First-principles data

With B2GP-PLYP-D3(BJ)//ωB97X-D3(BJ), we obtain for the gas-phase dissociative electron attachment e⁻ + WOBr → WBr + O⁻ (remark: not checked against measurements) a thermochemical threshold energy at 0 K of 6.38 eV.

With PBEsol, we obtain for half-Heusler YAuPb (after r2SCAN structural relaxation) (remark: its Fermi surface is small, so slight doping could change this greatly; it has a gap, or nearly one, in some functional, so may be no metal) a ballistic conductance per area (across the (001) plane) of 0.0201 ×10¹⁵ S/m², a ballistic conductance per area (across the (110) plane) of 0.0212 ×10¹⁵ S/m² and a ballistic conductance per area (across the (111) plane) of 0.0213 ×10¹⁵ S/m².

Calculations on the reaction Ti(CH3CH(CH3)O)4(g) + 1/2 [AlI3]2(g) + 7/2 H2(g) → TiAl(s) + 4 CH3CH(CH3)OH(g) + 3 HI(g) with RPBE//rev-vdW-DF2 (remark: this method missed its lab check, putting depositions too far uphill) yield an electronic reaction energy of 5.79 eV, a reaction free energy with each gas at 1 bar (200 °C) of 4.29 eV, a reaction free energy with each gas at 1 bar (300 °C) of 3.93 eV and a reaction free energy with each gas at 1 bar (400 °C) of 3.60 eV.

With PBEsol on r2SCAN+rVV10 geometries, we obtain for a shorted metal-ferroelectric-metal structure of Pca2_1 HfO₂(001) with Mo(110) as top and bottom electrodes (abrupt single-domain model, 8 cation planes across the film, bcc Mo lattice-matched to the film by strain, cubic fluorite as the polarization reference) (remark: not checked against measurements) an out-of-plane electric field in the film (negative if it opposes the polarization) of 1.2 MV/cm.

Calculations on a Zn atom (neighbours O at 1.92, 1.97 and 2.07 Å; nearest metal Zn at 2.70 Å; 1.84 Å from the defect) at an O vacancy (charge +1; the missing O was bonded to 1 In and 2 Zn; nearest metals Zn at 1.8 Å, In at 2.1 Å, Zn at 2.5 Å, In at 3.5 Å and In at 3.5 Å) in a-InZnO (In:Zn = 2:1) with HSE06 on r2SCAN geometries (remark: not checked against measurements; a learned potential made the glass; the isotropic part lacks core polarization; this form is never the stable one in HSE06) yield an isotropic ⁶⁷Zn hyperfine coupling of 177 MHz, a principal ⁶⁷Zn hyperfine value (smallest in size) of 166 MHz, a principal ⁶⁷Zn hyperfine value (middle in size) of 169 MHz and a principal ⁶⁷Zn hyperfine value (largest in size) of 197 MHz.

With PBE0-D3(BJ), we obtain for gaseous MoF(OH)4 a Mo-F distance (centre to ligand) of 1.947 Å, a shortest Mo-O distance (centre to ligand) of 1.857 Å, a longest Mo-O distance (centre to ligand) of 1.872 Å, an intrinsic atomic orbital charge on the central Mo of 1.90 e and a Bader charge on the central Mo of 2.68 e.

With optB88-vdW//rev-vdW-DF2, we obtain for the reaction dmbd* + O* → CH3C(CH2)C(CH2)CH2* + OH* on Ru(10-15) (dmbd: 2,3-dimethylbutadiene) (remark: the same calculation in rev-vdW-DF2 missed its lab check) an activation barrier from the separately adsorbed reactants of 1.89 eV.

With harmonic transition-state theory on r2SCAN+rVV10//rev-vdW-DF2, we obtain for SiF(a) + H(a) → HF(a) + Si(a) on W(110) (remark: the same calculation in rev-vdW-DF2 missed its lab check on barriers; a lower path, on which other bonds change too, may exist) a log10 of the forward rate constant in s⁻¹ (200 °C, per site at unit coverages) of -16.2, a log10 of the forward rate constant in s⁻¹ (300 °C, per site at unit coverages) of -10.9, a log10 of the forward rate constant in s⁻¹ (400 °C, per site at unit coverages) of -7.3 and a log10 of the backward rate constant in s⁻¹ (300 °C, per site at unit coverages) of 6.7.

Calculations on an I atom (bonded to 3 Co of the surface) of reacted EtI (split into C2H5 (on Co) and I (on Co)) on bare Co(0001) slab (adsorbate coverage of 1.19 per nm²) with r2SCAN ΔSCF on r2SCAN+rVV10 geometries (remark: its lab check passed, but had no case like this; other products may be lower) yield a core-level I 3d5/2 binding energy (from the Fermi level, calibrated to one measured line) of 619.66 eV.

With optB88-vdW//rev-vdW-DF2, we obtain for an adlayer of NH3 on Si-terminated hexagonal MoSi2(10-11) (1.07 nm² cell) (remark: not checked against measurements; at best metastable in rev-vdW-DF2) a mean adsorption energy per adsorbate (negative if bound) (3.7 per nm²) of -0.45 eV.

Calculations on Al(acac)I2* on Al/Ni-terminated NiAl(110) (acac: acetylacetonate) with RPBE//rev-vdW-DF2 (remark: the same calculation in rev-vdW-DF2 missed its lab check) yield an adsorption energy (negative if bound) of 1.37 eV and a formation energy (against Al(s), CH4(g), H2O(g), HI(g) and H2(g)) of 3.88 eV.

Calculations on the formation of Ga(SiH₂F)F₂ from GaF₃ and SiH₂ via gas-phase insertion with ωB97M-V//ωB97X-D3(BJ) yield a reaction enthalpy at 298 K of -304.3 kJ/mol, a Gibbs energy of reaction at 100 °C and 1 bar of -254.5 kJ/mol, a Gibbs energy of reaction at 200 °C and 1 bar of -240.5 kJ/mol, a Gibbs energy of reaction at 300 °C and 1 bar of -226.4 kJ/mol and a Gibbs energy of reaction at 400 °C and 1 bar of -212.4 kJ/mol.

With PBEsol, we obtain for monoclinic HfO₂, space group P21/c, doped with manganese (9.38% of cation sites) and containing 4.69% compensating oxygen vacancies (zero stress, one Hf₂₉Mn₃O₆₁ special quasirandom structure (SQS)) (remark: not checked against measurements) a mean optical permittivity of 4.96.

Calculations on cleavage fracture on a (111) plane decorated with Mn_Al substitutional defects in aluminium (space group Fm-3m, no. 225) (Mn areal density 3.63 nm⁻², i.e. 1 per 4 in-plane primitive cells, uncharged cell, interlayer spacing 2.30 Å at the cut) with RPBE on rescaled r2SCAN geometries (remark: the same calculation in r2SCAN missed its lab check) yield a change in the relaxed work of separation per Mn atom (its segregation energy from the crystal to the new surface, negative if it embrittles) of 0.22 eV and a relative change in the relaxed work of separation (from the pure crystal's) of 8.0 %.

Calculations on P42/nmc tetragonal ZrO₂, Be on 3.12% of cation sites, compensating O vacancies on 1.56% of O sites (-2% biaxial strain relative to the polar phase's (001) plane, lowest-energy orientation for this phase, one Zr₃₁BeO₆₃ SQS cell) with r2SCAN+rVV10 (remark: not checked against measurements) yield a mean optical permittivity of 5.03.

Calculations on the substitutional Mo-Cl pair (both on Cu sites) in copper (space group Fm-3m, no. 225) (108-site supercell, 3.96 Å apart, on lattice sites 3.57 Å apart, sharing no host neighbours) with PBEsol on rescaled r2SCAN geometries (remark: the same calculation in r2SCAN missed its lab check on indium's pairs in Cu and Ag) yield a binding energy (positive if they attract) of -0.106 eV.

With HSE06, we obtain for an O vacancy in amorphous In-Ga-Zn oxide (In:Ga:Zn = 10:1:1) (mean over 3 sites with 2 In + 1 Zn around the O site, Fermi level at the conduction band minimum, against ½O2) (remark: a learned potential made the glass; not checked against measurements) a formation energy (charge +2) of 1.97 eV.

Calculations on water-induced Si–N bond scission in aqueous Si(OH)₃-NHCH₃ (a molecular model of SiCN) (associative reaction in pure water with 3 more waters included explicitly) with ωB97M-V/SMD//B3LYP-D4 (remark: this method missed its lab check) yield an electronic energy of the product complex relative to the separated reactants of -99.4 kJ/mol.

With harmonic transition-state theory on optB88-vdW//rev-vdW-DF2, we obtain for the reaction AlH(CH₃)₂Cl* + Ir(CO)₃* → Ir(CH₃)(CO)₃* + AlH(CH₃)Cl* on the Al/Ir-terminated IrAl(110) surface (remark: the same calculation in rev-vdW-DF2 missed its lab check on barriers; a bond is so stretched that an adsorbate may be little more than its pieces) a log10 of the forward rate constant in s⁻¹ (200 °C, per site at unit coverages) of -2.0, a log10 of the forward rate constant in s⁻¹ (300 °C, per site at unit coverages) of 0.7, a log10 of the forward rate constant in s⁻¹ (400 °C, per site at unit coverages) of 2.7 and a log10 of the backward rate constant in s⁻¹ (300 °C, per site at unit coverages) of -1.6.

Calculations on the band of the rock of CH3 bonded to Si (mixed with the wag of SiH2 bonded to C and Ge; Si-C stretch of CH3 bonded to Si; the lower in wavenumber of 2 such; one mode per cell) at the reacting site after the step SiH3CH3(g) → SiH2CH3* + H* (at the two atoms of one dimer (bare Ge and bare Ge)) on otherwise H-covered Si(001)-2×1 (2.4 nm² cell) with PBEsol (remark: not checked against measurements; the product may have lower forms) yield an infrared intensity (per cell, field normal to the surface) of 8.9 km/mol.

With r2SCAN+rVV10, we obtain for Cl adatom on clean Ir(111) (0.98 adsorbates per nm²) a net Bader charge on the adsorbate of -0.36 e, a work function change on adsorption of -0.20 eV and a magnitude of the adsorbate's Hirshfeld spin moment of 0.00 μB.

With r2SCAN+rVV10, we obtain for W_n (n = 3) on an α-cristobalite SiO₂(101) slab carrying 4.9 surface Si-CH₃ units per nm² (minimum-energy surface-parallel geometry) (remark: the flat form isn't level) a shortest W-W distance within the cluster of 2.25 Å, a shortest distance to a surface H atom of 2.14 Å, a net Bader charge on the cluster of 0.11 e, a net Hirshfeld spin moment on the cluster of 0.1 μB and an adhesion energy against the free cluster frozen in this shape (positive if bound) of 0.66 eV.

Calculations on TiO₂ in the rutile structure with Bi on 2 of the Ti sites and 1 O site left vacant in 12 formula units (lowest arrangement found, stress-free, space group Pm, the ideal rutile cell's axes a ≤ b, single domain at 0 K and fixed strain) with PBEsol (remark: the same calculation in r2SCAN+rVV10 missed its lab check; the rutile cell is partly reconstructed; the rutile cell can't hold a distortion that may lower it; a very soft mode makes the permittivity uncertain along one axis; functionals disagree on whether it's polar; the cell is polar, so this may be a frozen ferroelectric's response; undoped rutile TiO2 comes out much too soft) yield a lowest principal static permittivity of 30.5, a middle principal static permittivity of 46.3 and a highest principal static permittivity of 65.1.

With r2SCAN, we obtain for an O atom (bonded to 1 In, 2 Ga and 1 Zn; 3.67 Å from the defect) at interstitial H (charge -1; as H on metal; nearest metals Zn at 1.7 Å, In at 1.8 Å, Ga at 3.0 Å, Zn at 3.0 Å and Ga at 3.5 Å) in amorphous InGaZnO4 (cooled at 270 K/ps) (remark: such values missed their lab check; a learned potential made the glass; usually not the lowest form at this charge) a quadrupole coupling C_Q of ¹⁷O of 3.48 MHz and a field-gradient asymmetry η of 0.64.

Calculations on gaseous HfH2F (name: fluorodihydridohafnium) with B2GP-PLYP-D3(BJ)//ωB97X-D3(BJ) (remark: not checked against measurements) yield an anion vertical detachment energy of 0.76 eV.

Calculations on the reaction Sn* + F* + Ga(NMe2)3(g) → Sn(NMe2)* + GaF(NMe2)2(g) at a top Sn atom (originally bonded to 6 F) on SnF4(001) (1.65 nm² cell) with rev-vdW-DF2//r2SCAN+rVV10 (remark: not checked against measurements) yield a reaction energy of the ligand's uptake of -0.77 eV.

With PBEsol, we obtain for rutile TiO₂ with 1 Ti replaced by La and 1 interstitial lithium in a supercell of 8 formula units (most stable ordering identified (P1), optimized at zero stress, undistorted rutile axes labeled so that a ≤ b) (remark: the same calculation in PBEsol on the r2SCAN+rVV10 structure missed its lab check; the rutile cell is partly reconstructed) an optical permittivity along a of 5.19, an optical permittivity along b of 5.29 and an optical permittivity along c of 6.34.

With ωB97M-V//ωB97X-D3(BJ), we obtain for gaseous BCl2(OtBu) (name: (tert-butoxy)dichloroborane) (remark: not checked against measurements) a vertical ionization energy of 10.94 eV and an adiabatic ionization energy of 10.11 eV.

Calculations on BF3 adsorbed on Mo(110) with r2SCAN+rVV10//rev-vdW-DF2 (remark: the same calculation in rev-vdW-DF2 missed its lab check on binding energies) yield a harmonic free energy of adsorption at 10 Pa (200 °C) of 0.30 eV, a harmonic free energy of adsorption at 10 Pa (300 °C) of 0.54 eV and a harmonic free energy of adsorption at 10 Pa (400 °C) of 0.78 eV.

With ωB97M-V//ωB97X-D3(BJ), we obtain for the gas-phase dissociative ionization e⁻ + ZrCl3(dmp) → ZrCl2(dmp) + Cl⁺ + 2 e⁻ (dmp: 3-dimethylaminopropyl) (remark: not checked against measurements) a thermochemical threshold energy at 0 K of 17.89 eV.

With r2SCAN with semicore states, we obtain for an O atom (bonded to 3 Ga at 1.88 to 1.90 Å) (the 3rd highest in coupling of 3 such) in amorphous Ga2O3 (defect-free, quenched sample 1) (remark: such values missed their lab check; a learned potential made the glass; the sign means little, as η is near 1) a quadrupole coupling C_Q of ¹⁷O of -3.30 MHz.

Calculations on Br in place of one Pt atom 4.6 Å below the Pt(111) surface with r2SCAN+rVV10 on rescaled rev-vdW-DF2 geometries (remark: the same calculation in rev-vdW-DF2 missed its lab check on pure metals) yield a substitution energy (Br taken from gaseous HBr minus ½ H2, Pt returned to solid Pt) of 3.26 eV.